Calculated properties

Within HSE06, tetragonal Rb4CuZn3F12 (I4/mmm) is found to have a computed band gap of 4.13 eV.
Within HSE06, orthorhombic KAg3Cl6 (Cmmm) is found to have a computed band gap of 0.00 eV.
cubic Ni2AuIn (Fm-3m) was studied in HSE06, where its computed band gap equals 0.00 eV.
Within GW (G0W0@r2SCAN), trigonal CaI2 (P-3m1) is found to have a computed band gap of 6.10 eV. Experiment gives it a band gap of 6.0 eV.
rhombohedral Rb4Ce3BiS8 (R-3m) was studied in r2SCAN+rVV10, where its computed band gap equals 0.90 eV.
CaSn2Bi (P4/mmm) was studied in r2SCAN+rVV10, where its computed band gap equals 0.00 eV.
rhombohedral Na3U3NpN8 (R-3m) was studied in HSE06, where its computed band gap equals 2.22 eV.
Within HSE06, monoclinic Sr2(PO4)I (P21/c) is found to have a computed band gap of 5.37 eV.